First-principles data

With DFT (r2SCAN), we obtain for Hf₂FeAl in #123 an E_form of -0.27 eV atom⁻¹. Calculations on K₂PbPuS₄ in #10 with r2SCAN+rVV10 yield a net magnetic moment μ of 0.00 Bohr magnetons per atom.